First-principles data

CrNbCN (P4/mmm), P substituting for N, 1 in 8 | LDA | DOS near EF (about ±0.4 eV): 0.504 states/eV per atom | total spin moment ms of the cell: 0.000 μ_B | maximum local spin moment: 2.250 μ_B
intermetallic Ba2CaAu (R3m), neutral Ba self-interstitial, supercell size: 28 atoms | HISS (remark: doubtful: the cell, or its vacuum, may be too small for this result) | DOS near EF (about ±0.4 eV): 0.940 states/eV per atom
intermetallic SrPd4Ag (F-43m) | HSE12s | DOS near EF (about ±0.4 eV): 0.482 states/eV per atom | Hill shear modulus: 27.65 GPa | Hill Young's modulus EH: 75.72 GPa | elastic tensor component C11: 131.9 GPa | elastic tensor component C12: 78.83 GPa | elastic tensor component C44: 28.43 GPa
YFeSi (yttrium iron silicide) (P4/nmm) | r2SCAN | DOS near EF (about ±0.4 eV): 0.773 states/eV per atom
Ta8Ge5 (tantalum germanide) (R-3m), Si at the Ge position (12-fold site), substituted fraction x = 1/10 | r2SCAN | DOS near EF (about ±0.4 eV): 0.547 states/eV per atom
intermetallic Ti3Fe8Al (R3m), neutral Ti vacancy (next to 1 Al, 12 Fe and 3 Ti), supercell size: 36 atoms | PBEsol (remark: doubtful) | DOS near EF (about ±0.4 eV): 0.934 states/eV per atom | degree of spin polarisation around EF: 0.96 % | total spin moment ms of the cell: 31.85 μ_B | maximum local spin moment: 1.634 μ_B
La2Ag3Cu2 (C2/m) | r2SCAN | DOS near EF (about ±0.4 eV): 0.593 states/eV per atom
intermetallic InFeGa (Cmcm) | PBEsol | DOS near EF (about ±0.4 eV): 1.009 states/eV per atom | degree of spin polarisation around EF: -12.88 % | maximum local spin moment: 0.169 μ_B
intermetallic Mg4Pd3In (P4/mmm), neutral Mg on the In site, supercell size: 32 atoms | HSE06 | DOS near EF (about ±0.4 eV): 0.293 states/eV per atom
Hf5Si3 (hafnium silicide) (P6_3/mcm) | r2SCAN | DOS near EF (about ±0.4 eV): 0.443 states/eV per atom
intermetallic Y3Cu2Ga7 (C2/m), Si at the Ga position (7-fold site), substituted fraction x = 1/21 | r2SCAN | DOS near EF (about ±0.4 eV): 0.277 states/eV per atom
intermetallic Fe13Co3 (P4/mmm) | r2SCAN+rVV10 | DOS near EF (about ±0.4 eV): 0.547 states/eV per atom | degree of spin polarisation around EF: -45.91 % | maximum local spin moment: 2.834 μ_B
Sc9Hf6As2N10 (Cm), close dopant pair | PBEsol | DOS near EF (about ±0.4 eV): 0.330 states/eV per atom | E_int of the pair (< 0 for attraction): -1.416 eV
Pd5CdP (palladium cadmium phosphide) (P4/mmm), neutral Cd vacancy, supercell size: 28 atoms | HSE06 | DOS near EF (about ±0.4 eV): 0.304 states/eV per atom
Ti2WAl (Fm-3m), neutral W vacancy, 32-atom cell | HSE06 (remark: doubtful: the average over energy may be far from the value at the Fermi level itself, and can even change the other way) | DOS near EF (about ±0.4 eV): 0.509 states/eV per atom
VNi2 (C2/m) | LDA | DOS near EF (about ±0.4 eV): 0.873 states/eV per atom
Sc5Co2As (Fmmm) | vdW-DF3-opt2 | DOS near EF (about ±0.4 eV): 1.048 states/eV per atom
Fe11Si5 (iron silicide) (Pm-3m), Ag at the Si position (site 1 of 3), substituted fraction x = 1/10 | mBEEF | DOS near EF (about ±0.4 eV): 0.579 states/eV per atom | degree of spin polarisation around EF: 27.93 % | total spin moment ms of the cell: 27.17 μ_B | maximum local spin moment: 2.766 μ_B
Pu4As3P (Pm-3m), Zn at the P position, substituted fraction x = 1/4 | PBEsol | DOS near EF (about ±0.4 eV): 3.077 states/eV per atom | degree of spin polarisation around EF: 95.09 % | total spin moment ms of the cell: 82.44 μ_B | maximum local spin moment: 4.692 μ_B
intermetallic TiPdZn2 (F-43m), neutral Zn vacancy (next to 4 Pd and 4 Zn), supercell size: 32 atoms | HSE03 | DOS near EF (about ±0.4 eV): 0.448 states/eV per atom
intermetallic TiCu2Al (P2/m), neutral Ti vacancy, supercell size: 36 atoms | LDA | DOS near EF (about ±0.4 eV): 0.760 states/eV per atom
MgIr2O6 (magnesium iridium oxide) (P4_2/mnm), neutral Mg vacancy, supercell size: 36 atoms | r2SCAN | DOS near EF (about ±0.4 eV): 0.491 states/eV per atom
Sc2Co6B (Fm-3m), neutral Co-on-Sc antisite, 36-atom cell | PBEsol | DOS near EF (about ±0.4 eV): 1.151 states/eV per atom | degree of spin polarisation around EF: -44.20 % | total spin moment ms of the cell: 21.34 μ_B | maximum local spin moment: 1.900 μ_B
intermetallic ZrIrGa2 (Cmcm), neutral Ga on the Ir site, supercell size: 32 atoms | PBEsol | DOS near EF (about ±0.4 eV): 0.327 states/eV per atom
L10 NiFe (P4/mmm), Cr substituting for Fe, 1 in 16 | r2SCAN (remark: doubtful) | DOS near EF (about ±0.4 eV): 0.613 states/eV per atom | degree of spin polarisation around EF: -51.79 % | total spin moment ms of the cell: 49.76 μ_B | maximum local spin moment: 2.971 μ_B
intermetallic Ca2RhPdSn4 (Amm2), neutral Sn on the Pd site, supercell size: 32 atoms | PBEsol | DOS near EF (about ±0.4 eV): 0.388 states/eV per atom
Sc4AsSe4 (I4/m) | HSE06 | DOS near EF (about ±0.4 eV): 0.261 states/eV per atom
TiMoSe4 (titanium molybdenum selenide) (C2/m) | rev-vdW-DF2 | DOS near EF (about ±0.4 eV): 0.617 states/eV per atom
ZrSnTe3S, sheet | r2SCAN | DOS near EF (about ±0.4 eV): 0.224 states/eV per atom
intermetallic Ag3Cu7 (R-3m) | r2SCAN+rVV10 | DOS near EF (about ±0.4 eV): 0.277 states/eV per atom
intermetallic Ti5Ru6Zn (Immm) | HSE06 | DOS near EF (about ±0.4 eV): 0.377 states/eV per atom
intermetallic Mg3Ni2In2 (R-3m) | vdW-DF-C09 | DOS near EF (about ±0.4 eV): 0.370 states/eV per atom